r²SCAN+rVV10 predicts that P2/c Lu2WO6(101) on P43212 ZnP2(001) has a work per unit area to separate the interface into two free surfaces of 0.833 J m⁻², a shortest interatomic distance across the interface of 1.98 Å and an interfacial dipole of -0.170 eV.

r²SCAN+rVV10 gives Ba2PdF6(100) [Cmce] on Ge(100) [Fd-3m] a work per unit area to separate the interface into two free surfaces of 0.870 J m⁻², a shortest interatomic distance across the interface of 1.92 Å and an interfacial dipole of 0.00546 eV.